Calculated properties

Crystal  Space group  System  Functional  Remark  Result
tetragonal VRhAl5 intermetallic  P4/mmm, no. 123  -  DFT-r2SCAN  -  unscreened free-carrier plasma energy ħω_p 4.70 eV; lowest unscreened intraband plasma energy over electric-field directions 4.35 eV; energy of the lowest-lying plasmon 17.34 eV; solar absorptance of an opaque sample 46 %; visible transmittance T_vis at a film thickness of 10 nm 25 %; spectral width of the indefinite-permittivity range 0.00 eV
tetragonal Ca2Cu4SnSb3 (calcium copper tin antimonide)  P-4m2, no. 115  Mössbauer hyperfine parameters of 119Sn  DFT-r2SCAN  -  chemical isomer shift of tin relative to SnO2 or CaSnO3 2.24 mm/s; electric quadrupole splitting at the tin nucleus 1.79 mm/s; principal EFG component Vzz at the Sn site -21.6 ×10²¹ V/m²; Sn quadrupolar asymmetry parameter ηQ 0.00
tetragonal Ni12Sn3Bi intermetallic  P4/mmm, no. 123  -  DFT-r2SCAN  -  partial DOS of Ni 3d states at EF per eV and Ni atom 0.30; partial DOS of Sn 5s states at EF per eV and Sn atom 0.003; partial DOS of Sn 5p states at EF per eV and Sn atom 0.11; partial DOS of Bi 6s states at EF per eV and Bi atom 0.008; partial DOS of Bi 6p states at EF per eV and Bi atom 0.24
monoclinic Ba3Al2S6 (barium aluminum sulfide)  C2/c, no. 15  -  r2SCAN+rVV10  -  Ba 5p PDOS per atom integrated over occupied states 6.0; occupied Ba 5p band centre relative to the VBM -11.92 eV; Al 3p PDOS per atom integrated over occupied states 1.7; S 3p PDOS per atom integrated over occupied states 5.1; occupied S 3p band centre relative to the VBM -1.62 eV
CoPd3Zn4  P4/mmm  -  DFT-r2SCAN  -  partial DOS of Co 3d states at EF per eV and Co atom 0.46; partial DOS of Pd 4d states at EF per eV and Pd atom 0.13; partial DOS of Zn 3d states at EF per eV and Zn atom 0.008
La5Ir2AgIn2  P4/mbm  -  DFT-r2SCAN  -  ε2 at 0.5 eV excluding the intraband (Drude) term 91; ε2 at 0.75 eV excluding the intraband (Drude) term 53; ε2 at 1 eV excluding the intraband (Drude) term 37; ε2 at 1.25 eV excluding the intraband (Drude) term 28; ε2 at 1.5 eV excluding the intraband (Drude) term 26; ε2 at 2 eV excluding the intraband (Drude) term 16
Ba2CmIrO6  Fm-3m  -  DFT-HSE06  -  theoretical band gap Eg 0.5 eV
hexagonal WSe2 (tungsten(IV) selenide)  P-6m2, no. 187  -  r2SCAN+rVV10  elastically unstable  stiffness matrix element C11 186 GPa; stiffness matrix element C12 36.9 GPa; stiffness matrix element C13 5.3 GPa; stiffness matrix element C33 35.5 GPa; stiffness matrix element C44 -7.5 GPa